Computed values

Compound, Symmetry, Case, Functional, Remark, Result
Pb2MgS3, P-3m1, -, rev-vdW-DF2, -, elastic stiffness coefficient c13 48.14 GPa; elastic stiffness coefficient c33 104.8 GPa; elastic stiffness coefficient c44 45.70 GPa; Poisson's ratio νH in the Hill approximation 0.282; longitudinal wave velocity of the polycrystalline aggregate 4.109 km/s; aggregate shear-wave velocity VS 2.262 km/s
nickel(II) telluride, R-3m, +1% uniaxial strain along [1-100], HSE06+D3(BJ), -, DOS near EF (about ±0.2 eV) 0.471 states/eV per atom; ⟨vF⟩ 7.251 10⁵ m/s; strain energy 0.069 meV atom⁻¹; uniaxial stress σ (positive in tension) 0.262 GPa
Ca4PdZn, P4/mmm, -, DFT-PBEsol, without LO-TO splitting, highest phonon wavenumber at q = 0 (without LO–TO splitting) 207 1/cm
MoW2Co, Ama2, -, MS1, -, cell volume per atom 14.5 Å^3/atom
RbLi2Bi, R3m, -, PET-OMat-S (machine-learned potential), -, bulk modulus B 14 GPa
Sc2GaAlN4, C2/m, -, PET-OMat-S+D3(BJ) (machine-learned potential), -, cell volume per atom 10.0 Å^3/atom
Mg4CuAg2, R-3m, -, DFT-PBEsol, -, formation energy per atom -0.11 eV atom⁻¹
1T-hafnium ditelluride, P-3m1, at 1 GPa, rMS-RPBEl, -, DOS near EF (about ±0.2 eV) 0.269 states/eV per atom; ⟨vF⟩ 4.485 10⁵ m/s